{"formula": "C16H4Br4N4", "sg": "P-1", "case": "+3.6% biaxial strain in the (100) plane", "xc": "LDA", "reciprocal of the direction-averaged inverse hole effective mass [m0]": 2.600}
{"formula": "C4H6Cl10Ge4", "sg": "P-1", "xc": "rVV10", "reciprocal of the direction-averaged inverse hole effective mass [m0]": 1.605, "polycrystalline shear modulus in the Voigt-Reuss-Hill approximation [GPa]": 5.84, "Hill Young's modulus EH [GPa]": 15.16, "Hill-averaged Poisson ratio": 0.297}
{"formula": "Cu₂BaO₂", "sg": "I4₁/amd", "case": "+1% uniaxial strain along [100]", "xc": "optB88-vdW", "reciprocal of the direction-averaged inverse hole effective mass [m0]": 0.915}
{"formula": "MgPbAsO₄F", "sg": "C2/c", "case": "on the lattice of CaMgAsO4F", "xc": "PBEsol", "reciprocal of the direction-averaged inverse hole effective mass [m0]": 1.506}
{"formula": "MgK2SnS4", "sg": "P-42m", "case": "on the lattice of MgAg2SnS4", "xc": "r2SCAN", "remark": "doubtful", "reciprocal of the direction-averaged inverse hole effective mass [m0]": 2.080}
{"formula": "SnH₈", "sg": "I4̄m2", "case": "at 1 GPa", "xc": "GLLB-SC", "remark": "doubtful", "reciprocal of the direction-averaged inverse hole effective mass [m0]": 1.992}
{"formula": "CaCs₂ClI₃", "sg": "Immm", "xc": "r2SCAN", "remark": "doubtful", "reciprocal of the direction-averaged inverse hole effective mass [m0]": 1.596}
{"formula": "AuLaCa₂Se₄", "sg": "Cmmm", "xc": "PBEsol", "remark": "doubtful", "reciprocal of the direction-averaged inverse hole effective mass [m0]": 0.416}
{"formula": "GaAgP₂Se₆", "sg": "P3̄1c", "case": "-1% biaxial strain in the (0001) plane", "xc": "rev-vdW-DF2", "remark": "doubtful", "reciprocal of the direction-averaged inverse hole effective mass [m0]": 0.965}
{"formula": "C4H12Br4FeAs", "sg": "F-43m", "case": "at 2 GPa", "xc": "r2SCAN+rVV10", "reciprocal of the direction-averaged inverse hole effective mass [m0]": 0.864, "largest on-site spin moment [μ_B]": 3.829}
{"formula": "PSeCl", "sg": "P2₁/m", "xc": "LDA", "reciprocal of the direction-averaged inverse hole effective mass [m0]": 0.747, "polycrystalline shear modulus in the Voigt-Reuss-Hill approximation [GPa]": 14.10, "Hill Young's modulus EH [GPa]": 36.79, "median photon energy of the optical transitions [eV]": 3.518, "Hill-averaged Poisson ratio": 0.305}
{"formula": "YbH4N2", "sg": "I41/amd", "xc": "PBEsol", "remark": "4f levels left out", "reciprocal of the direction-averaged inverse hole effective mass [m0]": 0.926}
{"formula": "t-zirconium(IV) oxide", "case": "+0.75% shear strain between [100] and [001]", "xc": "PBEsol", "remark": "doubtful", "reciprocal of the direction-averaged inverse hole effective mass [m0]": 1.534}
{"formula": "Sc3AlGaN5", "sg": "Imm2", "xc": "r2SCAN", "reciprocal of the direction-averaged inverse hole effective mass [m0]": 0.437}
{"formula": "CrLi₂Br₄", "sg": "C2/m", "xc": "HSE06", "reciprocal of the direction-averaged inverse hole effective mass [m0]": 2.421, "largest on-site spin moment [μ_B]": 3.739}
{"formula": "HgB₂GeO₆", "sg": "R3̄", "case": "-2.25% biaxial strain in the (11-20) plane, other dimensions held", "xc": "r2SCAN", "remark": "doubtful", "reciprocal of the direction-averaged inverse hole effective mass [m0]": 1.709}
{"formula": "ScGeBiTe₄", "case": "two-dimensional crystal", "xc": "PBEsol", "reciprocal of the direction-averaged inverse hole effective mass [m0]": 0.373}
{"formula": "LiYPo2", "sg": "R-3m", "xc": "PBEsol", "reciprocal of the direction-averaged inverse hole effective mass [m0]": 0.272}
{"formula": "PbSnO3", "sg": "Pm-3m", "case": "on the lattice of PbTiO3", "xc": "LDA+U", "remark": "doubtful", "reciprocal of the direction-averaged inverse hole effective mass [m0]": 0.607}
{"formula": "BAl2P2As", "sg": "P3m1", "xc": "PBEsol", "reciprocal of the direction-averaged inverse hole effective mass [m0]": 0.318, "polycrystalline shear modulus in the Voigt-Reuss-Hill approximation [GPa]": 54.15, "Hill Young's modulus EH [GPa]": 136.3, "C11 [GPa]": 166.5, "C12 [GPa]": 52.20}
{"formula": "lithium metaantimonate (LiSbO₃)", "sg": "R3̄c", "xc": "vdW-DF", "reciprocal of the direction-averaged inverse hole effective mass [m0]": 2.494}
{"formula": "Na2LiSbSe4", "sg": "I-4", "case": "on the lattice of Na2LiPSe4", "xc": "r2SCAN", "reciprocal of the direction-averaged inverse hole effective mass [m0]": 0.899, "median photon energy of the optical transitions [eV]": 5.264}
{"formula": "urea (CH4N2O)", "sg": "P-421m", "xc": "r2SCAN+D3(BJ)", "reciprocal of the direction-averaged inverse hole effective mass [m0]": 4.781}
{"formula": "Zr₃Si₅C₈", "sg": "P3m1", "xc": "MGGAC", "reciprocal of the direction-averaged inverse hole effective mass [m0]": 0.444}
{"formula": "Pb3Ge5Se2Te6", "sg": "Cm", "xc": "PBEsol", "remark": "doubtful: the gap is so narrow that the bands may be inverted", "reciprocal of the direction-averaged inverse hole effective mass [m0]": 0.112}
{"formula": "Cd₂Ag₄SiGeS₈", "sg": "Pm", "case": "-2% biaxial strain in the (001) plane", "xc": "PBEsol", "remark": "doubtful: two programs disagree under PBEsol", "reciprocal of the direction-averaged inverse hole effective mass [m0]": 0.601}
{"formula": "K2Li2HfS4", "sg": "C2/m", "case": "+1.12% shear strain between [010] and [001]", "xc": "PBEsol", "remark": "doubtful", "reciprocal of the direction-averaged inverse hole effective mass [m0]": 0.677}
{"formula": "tin(IV) oxide (SnO₂)", "sg": "P6₃/mmc", "xc": "LDA+U", "remark": "doubtful", "reciprocal of the direction-averaged inverse hole effective mass [m0]": 2.776}
{"formula": "Pb₂SiTeSe₃", "sg": "P2₁/m", "case": "on the lattice of Ba2SiTeSe3", "xc": "r2SCAN", "reciprocal of the direction-averaged inverse hole effective mass [m0]": 1.144}
{"formula": "ScNa₂SbS₄", "sg": "P2/m", "xc": "rMS-RPBEl", "remark": "doubtful", "reciprocal of the direction-averaged inverse hole effective mass [m0]": 0.461}
{"formula": "Sn₂SeO₅", "sg": "P4̄2₁c", "xc": "LDA", "remark": "doubtful", "reciprocal of the direction-averaged inverse hole effective mass [m0]": 2.258}
{"formula": "PoBiBr", "sg": "P3m1", "xc": "rev-vdW-DF2", "reciprocal of the direction-averaged inverse hole effective mass [m0]": 0.654, "polycrystalline shear modulus in the Voigt-Reuss-Hill approximation [GPa]": 13.22, "Hill Young's modulus EH [GPa]": 33.75, "C11 [GPa]": 50.77, "C12 [GPa]": 15.31}